Calculations on the (01-1) surface of K4Bi2O5 [P-1] with the study of adsorption in HSE06 (starting from r2SCAN's structures) (remark: at this coverage) yield a H adsorption energy (HSE06) of 0.38 eV.
With r2SCAN+rVV10, we obtain for HgIn2Se3 [Pmma, orthorhombic] a heat of formation of -0.41 eV/atom.
With r²SCAN, we obtain for NiAl31O48 [P1, triclinic] a max. atomic moment of 0.84 μB, a spontaneous magnetization of 0.02 T and an energy change from FM to the most stable non-FM ordering of 528 meV per magnetic atom.
With r²SCAN, we obtain for the (001) face of HfMoAl [Cmcm, orthorhombic] a specific surface energy of 2.22 J/m^2.
With r2SCAN+rVV10, we obtain for the (100) face of C15 LaAl2 a WF of 3.23 eV.
With r²SCAN, we obtain for YRuSi [Pnma, orthorhombic] a heat of formation of -0.87 eV/atom.
With B3LYP, we obtain for PbMg8Hg7O16 [C2/m, monoclinic] a total magnetic moment per atom of 0.00 μB/atom.
With r²SCAN, we obtain for NdCoGaH [P4/nmm, tetragonal] a shear modulus of elasticity of 44 GPa and an elastic modulus of 110 GPa.
Calculations on ordered Hg0.25Zn0.75Se [P-43m, cubic] with HSE06 yield a theoretical direct gap Eg^dir of 1.66 eV.
With r²SCAN, we obtain for Ti3Ni4Ga2 [P-3m1, trigonal] an equilibrium crystal shape (ECS) elongation of 1.02, a degree of flatness of the equilibrium particle shape of 1, a fractional area of the dominant set of symmetry-equivalent faces on the Wulff polyhedron of 16 %, a Wulff-shape surface energy Σγ_hkl A_hkl/ΣA_hkl of 2.065 J/m^2, a formation energy of a 5 nm nanoparticle of -0.297 eV/atom and a Wulff crystal sphericity of 0.97.
Calculations on helium in an interstitial position (He_i) in Zr6In2N [Fm-3m, cubic] with r²SCAN yield a ΔM_tot of the cell on adding one He atom of -2.02 μB.
Calculations on Er2Ti2O7 pyrochlore with r²SCAN (remark: 4f moments left out) yield a total magnetic moment per atom of 0.00 μB/atom.